DFT results

We ran PET-OMat-S (machine-learned potential) on a neutral Sc-on-Hf antisite in Sc3HfCo4 (Pmmm) (32-atom cell, from the pure elements) and found that its defect formation enthalpy ΔH_f is 0.17 eV.

When a neutral Pb monovacancy (site 3 of 8) in Pb8S3Se3Te2 (Pm, #6) (32-atom cell, μ_i = μ_i(pure element)) is calculated with SevenNet-l3i5 (machine-learned potential), the defect formation enthalpy ΔH_f is 1.20 eV.

When a neutral Cs monovacancy in CsCu4S3 (P4/mmm, #123) (32-atom cell, μ_i = μ_i(pure element)) is calculated with PET-MAD-S 1.6 (machine-learned potential), the defect formation enthalpy ΔH_f is 2.50 eV.

We ran SG4 on a neutral Sn monovacancy in SnGe3 (Cmcm, #63) (Ge-rich environment, 32 atoms per supercell) (remark: doubtful: it includes the strain energy of another functional's geometry) and found that its defect formation enthalpy ΔH_f is 2.64 eV.

When a neutral Mg monovacancy (site 1 of 2) in Mg3Pd12Ag (P4/mmm, #123) (32-atom cell, μ_i = μ_i(pure element)) is calculated with OFR2 (remark: doubtful: it includes the strain energy of another functional's geometry), the defect formation enthalpy ΔH_f is 3.27 eV.

We ran r²SCAN on neutral interstitial Cd in CdHg5STe5 (Cm, #8) (36-atom cell, μ_i = μ_i(pure element)) (remark: doubtful: a label or description may not fit the structure that was computed) and found that its defect formation enthalpy ΔH_f is 0.71 eV.

When a neutral Co monovacancy in CoMoP2 (P6_3/mmc, #194) (32-atom cell, μ_i = μ_i(pure element)) is calculated with LDA (remark: doubtful: it includes the strain energy of another functional's geometry), the defect formation enthalpy ΔH_f is 1.58 eV.

We ran r²SCAN on a neutral Y vacancy in YFe3Ni2 (P6/mmm) (36-atom cell, from the pure elements) and found that its defect formation enthalpy ΔH_f is 4.34 eV.